First-principles data

## LaPdMnGe2 (space group I-4m2)
hybrid DFT (HSE06) results
remark: without LO-TO splitting
top optical phonon: 230 cm⁻¹

## PbZn3Se3Te (space group P3m1), on the lattice of CdZn3Se3Te
DFT-PBEsol results
remark: without LO-TO splitting
top optical phonon: 228 cm⁻¹